compound, system, method, theoretical band-gap energy [eV]
sinoite (disilicon dinitride oxide), "(010) biaxial strain, ε = +3.6%", LDA, 4.22